1. HZO in Pc, #7, Hf-site W neighboring Hf-site Mg, chemically ordered alloy, most stable configuration at every charge state: HSE06 (remark: it may have changed its form; not checked against measurements) E_form(ε_biax = +2%) − E_form(ε_biax = 0), (001) plane, q = 0 -116 meV